First-principles data

Crystal  Symmetry  System  Functional  Remark  Result
Fe3Co3Ga2C  P4mm  +1% biaxial strain in the (001) plane, other dimensions held  GGA-PBEsol  -  DOS within ~0.2 eV of E$_F$ 0.695 states/eV per atom; spin polarization ratio near the Fermi energy -58.30 %; largest local magnetic moment (spin contribution) 2.508 Bohr magnetons
PtCuAl$_2$  P2/m  (001) in-plane biaxial strain of +1.5%  LDA  -  DOS within ~0.2 eV of E$_F$ 0.331 states/eV per atom; mean carrier speed at the Fermi energy 7.283 10⁵ m/s; energy relative to the unstrained structure 5.554 meV/atom; ⟨σ$_∥$⟩ (tension positive) 4.268 GPa
LiPbGe  P6$_3$/mmc  -  GGA-PBE  doubtful  DOS within ~0.2 eV of E$_F$ 0.407 states/eV per atom
hexagonal Ni2In  P63/mmc  at 6 GPa  GGA-PBE  doubtful  DOS within ~0.2 eV of E$_F$ 0.626 states/eV per atom
TaMoO$_4$  -  2D sheet, isotropic in-plane strain of +0.75%  r²SCAN  -  DOS within ~0.2 eV of E$_F$ 0.273 states/eV per atom
Ti4ZnSnC2  P-6m2  -  LDA  -  DOS within ~0.2 eV of E$_F$ 0.481 states/eV per atom
MnP-type PtGe  Pnma  +1.6% biaxial strain in the (001) plane  GGA-PBEsol  -  DOS within ~0.2 eV of E$_F$ 0.237 states/eV per atom; energy relative to the unstrained structure 5.640 meV/atom; ⟨σ$_∥$⟩ (tension positive) 3.622 GPa
rock-salt aluminum monophosphide  Fm-3m  -  revPBE+D3(BJ)  -  DOS within ~0.2 eV of E$_F$ 0.301 states/eV per atom; mean carrier speed at the Fermi energy 6.632 10⁵ m/s; arithmetic mean of the Voigt and Reuss shear moduli 63.99 GPa; aggregate Young's modulus Y (VRH) 162.4 GPa; c$_{11}$ 243.1 GPa; c$_{12}$ 54.47 GPa
rock-salt vanadium(III) nitride  -  -  GGA-PBEsol  -  DOS within ~0.2 eV of E$_F$ 0.794 states/eV per atom; mean carrier speed at the Fermi energy 4.560 10⁵ m/s
Ag$_4$Bi  Ccce  -  GGA-PBE  -  DOS within ~0.2 eV of E$_F$ 0.324 states/eV per atom
FeCo$_2$PtNi$_4$  P4mm  -  GGA-PBEsol  -  DOS within ~0.2 eV of E$_F$ 0.995 states/eV per atom; spin polarization ratio near the Fermi energy -61.06 %; largest local magnetic moment (spin contribution) 2.752 Bohr magnetons
B31 nickel monosilicide  -  -  GGA-PBEsol  -  DOS within ~0.2 eV of E$_F$ 0.287 states/eV per atom